Computed values

fluorinated monoclinic HfO2(-111) surface (18.3 F/nm²), O atom (bonded to 2 H, and to Hf of the surface; donating an H bond to F) of intact adsorbed H2O, adsorbed at an areal density of 0.76/nm² by r²SCAN on r²SCAN+rVV10 geometries (remark: the surface is metastable, as it has a lower form; a bond of the surface opens) → Bader charge of O (ground state) -1.37 e, Bader charge of O (with the core hole, counting its charge) -0.96 e, adsorbate's gain of Bader electrons with the core hole (which overstates the charge transfer) 0.18
monoclinic ZrO2 in P21/c, Ir on the Zr site, q = -3 by r²SCAN → Bader charge of O (mean over 2 atoms 2.0 Å from the defect's centre) -1.18 e, Bader charge of O (mean over 2 atoms 2.2 Å from the defect's centre) -1.25 e, Bader charge of O (one atom 2.6 Å from the defect's centre) -1.20 e, Bader charge of O (one atom 2.7 Å from the defect's centre) -1.28 e, Bader charge of O (one atom 2.8 Å from the defect's centre) -1.29 e, Bader charge of Zr (one atom 3.0 Å from the defect's centre) 2.54 e